DFT results

| Formula | System | Method | Remark | E_bind for La_{Hf}⁺ + La_{Hf}⁺ -> (La_{Hf}-La_{Hf})²⁺ (energy released on pairing) [eV] |
|---|---|---|---|---|
| ferroelectric orthorhombic HfO₂ | La_{Hf}-La_{Hf} complex | PBE0 | the host may rearrange around La_Hf–La_Hf(+2); the host may rearrange around La_Hf(+1) | 0.42 |